aminated m-HfO₂(001) with 3.8 bridging NH₂/nm² and 3.8 bridging OH/nm², surface Hf atom (bonded to 5 O and N, and to N of the adsorbate; 1.1 Å below the adsorbate-free surface's top heavy atom) beside intact adsorbed Hf(NMe2)4, adsorbed at an areal density of 0.95/nm² by HSE06 ΔSCF on r2SCAN+rVV10 geometries (remark: its lab check passed, but had no case like this; the surface is metastable, as it has a lower form; at best metastable, as a reacted form is lower; less sure, as electrons probably drifted into a level that the hole pulls down; less sure for a transition metal in a compound) -> Hf 4f7/2 core-level shift with respect to the substrate line -0.03 eV